First-principles data

With r²SCAN, we obtain for P-doped Σ5 (210)[001] symmetric tilt grain boundary in fcc Rh (interstitial occupancy, solute areal density of 6.19×10¹⁴ cm⁻²) a min. P-Rh interatomic distance, d_min of 2.30 Å, a net atomic charge of the P solute from Bader analysis of 0.04 e and a change in grain boundary normal expansion with respect to the clean boundary of 0.46 Å.